Computed values

Task: estimate the LAK on r²SCAN geometries result for an H atom (no metal; nearest O at 2.88 and 2.93 Å; H at 0.767 Å) at an O vacancy holding two H (charge +1; as H2; the missing O was bonded to 1 In, 1 Ga and 1 Zn; nearest metals In at 2.1 Å, Zn at 2.4 Å, Zn at 2.9 Å, Ga at 3.0 Å and Ga at 3.2 Å) in non-crystalline InGaZnO4 formed by cooling at 3 kelvin per picosecond (remark: not checked against measurements; a learned potential made the glass; it may ionize in a larger cell; this form is never the stable one in HSE06).
Answer: isotropic hyperfine constant A_iso of ¹H -34.9 MHz, ¹H hyperfine coupling tensor principal component (smallest in magnitude) -8.1 MHz, A_mid(¹H) (hyperfine principal value of intermediate magnitude) -48.0 MHz and strongest principal hyperfine coupling to the hydrogen-1 nucleus -48.7 MHz

Task: estimate the rev-vdW-DF2//r²SCAN+rVV10 result for SiH2(NHtBu)2 adsorbed on α-cristobalite SiO2(101) with 4.9 Si-CH3 per nm² (molecular adsorption, coverage 0.61 nm⁻²) (remark: not checked against measurements).
Answer: adsorption energy (negative if bound) -0.47 eV